DFT results

| formula | case | theory | remark | result |
|---|---|---|---|---|
| first transition state in aqueous cleavage of the Si-O bond of Si(OSiH3)(OH)F-OSiH3 (cluster model of SiO2) by HF2⁻ with NH4⁺ | 3 further explicit waters, etchant at 1 mol/L, its parts already together, associative path; at this point: Si-F forms | ωB97M-V/SMD//B3LYP-D4 | - | Wiberg index of the scissile Si–O bond to the leaving group 0.72; partial charge on the central Si from IAO population analysis 1.96 e; IAO charge q(O) of the leaving atom -1.01 e; Wiberg index of the developing Si···F bond 0.22 |
| intermediate 3 for the water-mediated scission of the Si–O bond in Si(OH)2F–OSi(OH)3 (model cluster for SiO2) in aqueous solution | 2 further explicit waters, in pure water, associative path; at this point: adduct | ωB97M-V/SMD//B3LYP-D4 | - | Wiberg index of the scissile Si–O bond to the leaving group 0.36; partial charge on the central Si from IAO population analysis 1.93 e; IAO charge q(O) of the leaving atom -0.86 e |
| first intermediate in the aqueous cleavage of the Si-O bond of SiF3-OAl(OH)3⁻ (a cluster model of a silicate of Al) by HF2⁻ | 3 further explicit waters, etchant at 1 mol/L, associative path; at this point: adduct | ωB97M-V/SMD//B3LYP-D4 | continuum solvation is poor at so high a charge | Wiberg index of the scissile Si–O bond to the leaving group 0.79; partial charge on the central Si from IAO population analysis 2.02 e; IAO charge q(O) of the leaving atom -1.08 e |
| the second transition state in the aqueous cleavage of the Si-O bond of SiF3-OH by H3PO4 | 3 further explicit waters, etchant at 1 mol/L, associative path; at this point: H transfer | ωB97M-V/SMD//B3LYP-D4 | - | Wiberg index of the scissile Si–O bond to the leaving group 0.52; partial charge on the central Si from IAO population analysis 2.04 e; IAO charge q(O) of the leaving atom -0.79 e |
| the intermediate in the aqueous cleavage of the Si-O bond of Si(OSiH3)(OH)2-OSiH3 (a cluster model of SiO2) by acid hydrolysis with H3O⁺ | no further explicit waters, etchant at 1 mol/L, associative path; at this point: adduct | ωB97M-V/SMD//B3LYP-D4 | - | Wiberg index of the scissile Si–O bond to the leaving group 0.38; partial charge on the central Si from IAO population analysis 1.92 e; IAO charge q(O) of the leaving atom -0.80 e |
| first transition state in the aqueous cleavage of the Si-O bond of Si(CH3)(OH)2-OSi(OH)3 (a cluster model of a low-k organosilicate) by HF with H3PO4 | 3 further explicit waters, etchant at 1 mol/L, its parts already together, associative path; at this point: Si-F forms and H transfer | ωB97M-V/SMD//B3LYP-D4 | - | Wiberg index of the scissile Si–O bond to the leaving group 0.63; partial charge on the central Si from IAO population analysis 1.81 e; IAO charge q(O) of the leaving atom -1.03 e; Wiberg index of the developing Si···F bond 0.24 |
| second transition state in the aqueous cleavage of the Si-O bond of SiF3-OPO(OH)2 (a cluster model of phosphosilicate glass) by H3PO4 | 3 further explicit waters, etchant at 1 mol/L, associative path; at this point: Si-O breaks and 2 H transfers | ωB97M-V/SMD//B3LYP-D4 | - | Wiberg index of the scissile Si–O bond to the leaving group 0.22; partial charge on the central Si from IAO population analysis 2.08 e; IAO charge q(O) of the leaving atom -0.98 e |
| intermediate in the aqueous cleavage of the Si-O bond of Si(CH3)(OH)2-OSiH3 (a cluster model of a low-k organosilicate) by water | 6 further explicit waters, in pure water, associative path; at this point: adduct | ωB97M-V/SMD//B3LYP-D4 | - | Wiberg index of the scissile Si–O bond to the leaving group 0.46; partial charge on the central Si from IAO population analysis 1.77 e; IAO charge q(O) of the leaving atom -1.01 e |
| fourth intermediate in the aqueous cleavage of the Si-O bond of SiF3-OSi(OH)3 (a cluster model of SiO2) by OH⁻ | 6 further explicit waters, etchant at 1 mol/L, associative path; at this point: adduct | ωB97M-V/SMD//B3LYP-D4 | - | Wiberg index of the scissile Si–O bond to the leaving group 0.53; partial charge on the central Si from IAO population analysis 1.91 e; IAO charge q(O) of the leaving atom -1.04 e |
| the second transition state in the aqueous cleavage of the Si-O bond of SiH2(GeH3)-OH (a cluster model of SiGe) by acid hydrolysis with H3O⁺ | 3 further explicit waters, etchant at 1 mol/L, associative path; at this point: Si-O breaks and H transfer | ωB97M-V/SMD//B3LYP-D4 | - | Wiberg index of the scissile Si–O bond to the leaving group 0.12; partial charge on the central Si from IAO population analysis 0.85 e; IAO charge q(O) of the leaving atom -0.75 e |
| second transition state in the aqueous cleavage of the Si-O bond of Si(OSiH3)2(O⁻)-OSiH3 (a cluster model of SiO2 in an alkali) by H3PO4 | 3 further explicit waters, etchant at 1 mol/L, associative path; at this point: Si-O breaks and H transfer | ωB97M-V/SMD//B3LYP-D4 | - | Wiberg index of the scissile Si–O bond to the leaving group 0.23; partial charge on the central Si from IAO population analysis 1.89 e; IAO charge q(O) of the leaving atom -0.86 e |
| intermediate of the H2F3⁻ anion cleaving the Si-O linkage of Si(CH3)2(OH)-OSiH3, an OSG low-k cluster model, in water | 3 further explicit waters, etchant at 1 mol/L, associative path; at this point: adduct | ωB97M-V/SMD//B3LYP-D4 | - | Wiberg index of the scissile Si–O bond to the leaving group 0.47; partial charge on the central Si from IAO population analysis 1.69 e; IAO charge q(O) of the leaving atom -1.02 e; Wiberg index of the Si–F bond just formed 0.40 |
| second intermediate in the aqueous cleavage of the Si-O bond of Si(OH)3-OC(O)CH3 (a cluster model of deposited SiO2) by water (helped by H3PO4) | 3 further explicit waters, etchant at 1 mol/L, associative path; at this point: adduct | ωB97M-V/SMD//B3LYP-D4 | - | Wiberg index of the scissile Si–O bond to the leaving group 0.43; partial charge on the central Si from IAO population analysis 1.88 e; IAO charge q(O) of the leaving atom -0.63 e |
| second transition state in the aqueous cleavage of the Si-O bond of Si(CH3)2(OH)-OSiH3 (a cluster model of a low-k organosilicate) by HF with H3PO4 | 3 further explicit waters, etchant at 1 mol/L, its parts already together, associative path; at this point: Si-O breaks and 2 H transfers | ωB97M-V/SMD//B3LYP-D4 | - | Wiberg index of the scissile Si–O bond to the leaving group 0.39; partial charge on the central Si from IAO population analysis 1.72 e; IAO charge q(O) of the leaving atom -0.93 e |
| fourth transition state in the aqueous cleavage of the Si-O bond of SiF3-OSi(OH)3 (a cluster model of SiO2) by acid hydrolysis with H3O⁺ | 2 further explicit waters, etchant at 1 mol/L, associative path; at this point: H transfer | ωB97M-V/SMD//B3LYP-D4 | - | Wiberg index of the scissile Si–O bond to the leaving group 0.33; partial charge on the central Si from IAO population analysis 2.00 e; IAO charge q(O) of the leaving atom -0.82 e |
| third transition state for Si–O bond cleavage in SiF3-OSi(OH)3 (SiO2 cluster model) by H3PO4 in water | 6 further explicit waters, etchant at 1 mol/L, associative path; at this point: H transfer | ωB97M-V/SMD//B3LYP-D4 | - | Wiberg index of the scissile Si–O bond to the leaving group 0.49; partial charge on the central Si from IAO population analysis 1.94 e; IAO charge q(O) of the leaving atom -0.93 e |